Simulation summary

With HSE06 on r²SCAN geometries, we obtain for a Ga atom (neighbours O at 1.82, 1.84 and 1.87 Å; H at 1.62 Å; nearest metal Ga at 3.06 Å; 1.62 Å from the defect) at an O vacancy holding two H (charge +2; as one H on metal and a hydroxyl; the missing O was bonded to 3 In and 1 Ga; nearest metals Ga at 1.9 Å, In at 2.3 Å, In at 2.4 Å, In at 2.6 Å and In at 3.5 Å) in amorphous InGaZnO<sub>4</sub> with a low mass density of 5.53 g cm⁻³ (remark: such values missed their lab check; a learned potential made the glass; includes a lasting rearrangement of the glass) a ⁷¹Ga quadrupolar coupling constant C_Q of 7.9 MHz and an electric field gradient asymmetry parameter of 0.45.